Computed values

Fe3Co3Pt2 (Pmm2)
functional: r2SCAN
heat of formation: -0.13 eV/atom

Tb3ZrAs4 (Cmmm)
functional: PET-OMat-S (machine-learned potential)
heat of formation: -1.43 eV/atom

C7H3F2Sb (P2_1/m)
functional: LDA
remark: doubtful: it includes the strain energy of another functional's geometry
heat of formation: -0.11 eV/atom

SrPtSn (P2_13)
functional: HSE06
remark: doubtful: it includes the strain energy of another functional's geometry
heat of formation: -0.90 eV/atom

Ca2Au5Al2 (P4/mmm)
functional: optB88-vdW
remark: doubtful: it includes the strain energy of another functional's geometry
heat of formation: -0.66 eV/atom

PbZnSeTe (Cc)
functional: PET-OMAD-S (machine-learned potential)
heat of formation: -0.39 eV/atom

Na2AgCuTe2 (P-6m2)
functional: SevenNet-0 (machine-learned potential)
heat of formation: -0.50 eV/atom

ZrSeS (P-4m2)
functional: PBEsol
heat of formation: -1.45 eV/atom

SrMgPt4Sn2 (R-3m)
functional: WC
remark: doubtful: it includes the strain energy of another functional's geometry
heat of formation: -0.68 eV/atom

Nb4Al2BC (P312)
functional: r2SCAN
heat of formation: -0.58 eV/atom

SnPtS3Se (Pm)
functional: rev-vdW-DF2
heat of formation: -0.48 eV/atom

V4Pt5Pd (P4/mmm)
functional: LDA
remark: doubtful: it includes the strain energy of another functional's geometry
heat of formation: -0.51 eV/atom

Pb3SnS2Se2 (Pmm2)
functional: HSE06
remark: doubtful: it includes the strain energy of another functional's geometry
heat of formation: -0.52 eV/atom

ZrPdCuTl (F-43m)
functional: r2SCAN
heat of formation: -0.31 eV/atom

Sc3Au2Al2Zn2 (Cm)
functional: SevenNet-0 (machine-learned potential)
heat of formation: -0.63 eV/atom

La2AgAuSn4 (Amm2)
functional: HSE06
heat of formation: -0.57 eV/atom